Computed values

We ran r²SCAN on As2 Ba1 Ge1 Sr1 [#4] (-0.75% biaxial strain parallel to (001)) and found that its average volume per atom is 30 Å³/atom.
We ran PBEsol on TiMoCo6 [P-6m2] and found that its average volume per atom is 11 Å³/atom.